Within PBEsol, scandium aluminate [C2/m, No. 12] is found to have an electron effective mass of 1.31 electron masses. Within r2SCAN, a sheet of In2SeS [P63mc] (2 layers) is found to have an electron effective mass of 0.21 electron masses. Cd4TeSSe2 [Cm, No. 8] was studied in GLLB-SC, where its electron effective mass equals 0.11 electron masses. A two-dimensional crystal of WSeTe [P-3m1, No. 164] (2L) was studied in LDA, where its electron effective mass equals 0.31 electron masses. Within PBEsol, Na4Sb4Se7S [R3m, No. 160] is found to have an electron effective mass of 0.17 electron masses. KAgBr2 [P-3m1, No. 164] was studied in r2SCAN, where its electron effective mass equals 0.32 electron masses. Within r2SCAN, a two-dimensional crystal of beta-vanadium(V) oxide (1-layer) is found to have an electron effective mass of 0.74 electron masses. Within LDA, a two-dimensional crystal of MoSSe [P6_3mc, No. 186] (2L) (remark: doubtful) is found to have an electron effective mass of 0.54 electron masses. SnSiO4 [C222_1, No. 20] was studied in vdW-DF2, where its electron effective mass equals 0.53 electron masses. HgZnSe2O8 [Pm] was studied in PW91, where its electron effective mass equals 0.29 electron masses. Within r2SCAN+D3(BJ), InGaSe2 [Pm, No. 6] is found to have an electron effective mass of 0.13 electron masses. Within rVV10, Lu2S3 [R-3c] (remark: doubtful) is found to have an electron effective mass of 0.93 electron masses. Within PBEsol, YGaO3 [R32] is found to have an electron effective mass of 0.36 electron masses. Within LAK, NaLiTaNbS6 [R3, No. 146] is found to have an electron effective mass of 0.66 electron masses. Ba4ZrTiSn2O12 [I4/mmm, No. 139] was studied in PBE, where its electron effective mass equals 0.29 electron masses. Within PBEsol, Al4AsP3 [P-43m, No. 215] is found to have an electron effective mass of 0.29 electron masses. Within rev-vdW-DF2, a two-dimensional crystal of WMoS2Te2 [Cm, No. 8] (2L) is found to have an electron effective mass of 0.51 electron masses. RbKLa2Mg4O8 [I4/mmm, No. 139] was studied in PBE, where its electron effective mass equals 0.33 electron masses. Within TPSS, SnGe2O6 [C2] is found to have an electron effective mass of 0.40 electron masses. Zn10S6TeSe3 [P1] was studied in r2SCAN, where its electron effective mass equals 0.17 electron masses. TiBr2Cl2 [C2, No. 5] was studied in PBE+D3(BJ), where its electron effective mass equals 3.96 electron masses. Within GLLB-SC, a sheet of gamma-GaSe [R3m] (1 layer) is found to have an electron effective mass of 0.17 electron masses. CsKMg2F6 [Fm-3m] was studied in vdW-DF-C09, where its electron effective mass equals 0.46 electron masses. HfSiSn2O8 [Immm, No. 71] was studied in r2SCAN, where its electron effective mass equals 0.31 electron masses.